monoclinic HgCN<sub>2</sub> (mercury(II) cyanamide) [P2<sub>1</sub>/c] by revM11 => theoretical band gap 8.55 eV
tetragonal Sn<sub>2</sub>SeO<sub>5</sub> [P-42<sub>1</sub>c] by HISS => theoretical band gap 4.59 eV
orthorhombic GaKTe<sub>2</sub> [Cccm] by HSEsol => theoretical band gap 1.69 eV
CoPd2RuGe8 [C2] by PBEsol => theoretical band gap 0.00 eV